At the PW6B95-D3(BJ)//ωB97X-D3(BJ) level, gaseous RhH(PH2)Cl3 (remark: a ground state's spin is unsure; a species has a lower, rearranged form) shows a singlet–triplet gap (ET − ES) of 2.2 kJ mol⁻¹.
At the PW6B95-D3(BJ)//ωB97X-D3(BJ) level, gaseous IrO(EtCp)(CO) (remark: strong spin-orbit coupling is left out) shows a singlet–triplet gap (ET − ES) of 34.0 kJ mol⁻¹.